U3GeN4 (P4/mmm) by r2SCAN (remark: the crystal is unstable) -> energy liberated by reaction with solid H2O 2.42 eV per molecule
orthorhombic thallium indium bromide Tl₂InBr₃ (Amm2, #38) by r²SCAN+rVV10 -> atomic volume 32.3 Å³ per atom